First-principles data

r2SCAN+rVV10 predicts that the (01-11) surface of In8Te (P-3m1) has a WF of 4.0 eV.